When Mg3SbAs (space group Cmme) is calculated with PET-OMat-S (machine-learned potential), the V/N is 26.6 A^3/atom. When the NbSi2C3(11-20) surface (space group P3m1) (7.9 Å slab) is calculated with DFT (LDA), the WF is 4.30 eV. When wurtzite AlP (space group P63mc) is calculated with PBEsol+D3(BJ), the calculated smallest valence-to-conduction band gap at the same k-point is 2.350 eV. Experimentally, AlP (zincblende, F-43m) has a smallest direct gap of 3.62 eV (300 K, excitonic gap, photoluminescence). When the TaAsP(100) surface (space group C2/m) (12.0 Å slab) is calculated with MACE-MPA-0+D3(BJ) (machine-learned potential), the surface energy γ is 2.00 J m⁻². We ran hybrid DFT (HSE06) on ScAlTaVO8 (space group I-4) and found that its calculated bandgap energy is 3.72 eV. When a neutral Pd vacancy in C15 CaPd2 (space group Fd-3m) (24-atom cell, Pd-rich) is calculated with SevenNet-l3i5 (machine-learned potential), the formation enthalpy is 1.55 eV. We ran DFT (PBE) on the (10-11) surface of hexagonal-diamond Ge (space group P63/mmc) (17.1 Å film, hydrogen-capped) and found that its ionization potential (IP) is 4.29 eV. When a neutral Mg antisite on the Li site in LiMg7 (space group P-6m2) (biaxially strained by +0.5% in the (0001) plane, cell of 48 atoms) is calculated with DFT (LDA), the electronic density of states near the Fermi level (within about 0.4 eV) is 0.388 states/eV per atom. When a (0001) film of TaCo3 (about 10 Å thick, with Al for the outermost Co) is calculated with DFT (PBEsol), the electronic density of states near the Fermi level (within about 0.2 eV) is 0.804 states/eV per atom, the spin polarization near the Fermi level is -8.45 % and the largest on-site spin moment is 0.162 μ_B. When the (010) surface of InGaAlSb3 (space group Imm2) (4.4 Å film) is calculated with DFT (PBEsol), the mean nearest-neighbour distance is 2.650 Å, the film thickness t from the outermost nuclear positions is 3.648 Å and the minimum interatomic distance is 2.604 Å. When the wurtzite ZnS(10-10) surface (6.6 Å slab) is calculated with DFT (LDA), the ionization potential (IP) is 6.27 eV. When ZnS (phase not stated) is measured, the ionisation energy is 7.5 eV (photothreshold). When a neutral Ni interstitial in Cs2Ni3Se4 (space group Fmmm) (36-atom cell) is calculated with DFT (PBE) (remark: doubtful: the moment doesn't fit the electron count, so bands are partly filled on this k-mesh), the total spin moment ms of the cell is 1.141 μ_B and the largest on-site spin moment is 0.339 μ_B. When ordered W0.5Mo0.5Te2 (space group Pmn21) is calculated with PBE+D3(BJ), the a is 3.485 Å, the b is 6.297 Å, the c is 13.38 Å, the crystal density is 8.937 g/cm3, the mean nearest-neighbour distance is 2.737 Å and the avg. interlayer spacing is 6.691 Å. We ran DFT (LDA) on ordered In0.5Al0.5P0.25As0.75 (space group R3m) and found that its a is 4.088 Å and its c is 40.17 Å. When the Pb6SeS5(010) surface (space group C2/m) (6.4 Å slab) is calculated with PET-OMat-S (machine-learned potential), the surface energy γ is 0.57 J m⁻². When the (110) surface plane of periclase (MgO) (4.5 Å slab) is calculated with PBE+D3(BJ), the calculated smallest valence-to-conduction band gap at the same k-point is 1.217 eV. In the lab, bulk MgO (magnesia, Fm-3m) shows a band gap of 7.8 eV.